Calculated properties

## Pb2Ti3O8 [C2/m], Ti vacancy, site 4h at 0 0.26 0.5, in the growth that favours it most
r²SCAN+rVV10 with HSE06 band edges results
remark: further charges may be stable
charge-state -4 formation energy (EF at the VB maximum): 5.55 eV

## orthorhombic CrNiAs₂ [Pnnm], (110) facet, As-terminated, with 2 Cr beneath and, on the other side, As-terminated, with 2 Ni beneath
r²SCAN results
avg. surface energy γs: 1.08 J m-2
mean direction-averaged surface stress (tensile positive): 1.4 N/m